First-principles data

RPBE//r²SCAN+rVV10 run on hydroxylated β-Ga2O3(010) with a terminal-OH coverage of 5.8 per nm² and a bridging-OH coverage of 5.8 per nm², reaction O-H* + MgCp2 → O-Mg(C5H5)* + CpH (first ligand exchange), 1.37 nm² surface cell (remark: r2SCAN+rVV10 missed its lab check on barriers; a higher saddle may lie on the way; the path ends above the lowest product, and the step's own rise may be far lower) finished: energetic span δE, max(Ej − Ei) with state j after state i, desorption included = 0.61 eV
HSE06 run on alpha-quartz silica in P3221, C replacing Si complexed with F replacing O, spin-polarized, total moment 0 μB at charge state +1 and 1 μB at charge state 0, not the lowest-energy structure but a metastable one at charge state 0 finished: ΔQ (+1/0) = 2.59 amu^½ Å, largest atomic displacement between the +1 and 0 charge states = 0.19 angstrom
HSE06 run on MgO (magnesium oxide), Cd replacing Mg, charge +1, spin 1/2, about D2h symmetry, nucleus: O with 6 Mg at 2.09 to 2.12 Å, 2.94 Å from the atom with the most spin, mean of 4 alike finished: ¹⁷O isotropic hyperfine coupling constant = -0.64 MHz, anisotropic ¹⁷O hyperfine coupling constant b (A∥ = a + 2b) = -1.69 MHz, oxygen-17 quadrupole coupling constant (QCC) = 0.16 MHz, nuclear quadrupole coupling asymmetry η = 0.89, N↑ − N↓ in the atom's Voronoi cell = 0.009 electrons, atomic p spin population ρp (PAW sphere) = 0.008 electrons
r2SCAN run on added helium atom in amorphous Ti35Si22N43, in one cell, at the most stable site, with nearby atoms N 2.62, N 2.73, Si 2.91, Ti 3.01, Ti 3.07, Ti 3.52, Ti 3.65 Å away, without zero-point energy (remark: not checked against measurements; a lowest site has an imaginary mode, so a lower one may exist; a learned potential made the glass) finished: ΔE_sol,min per atom (He gas reference) = 0.16 eV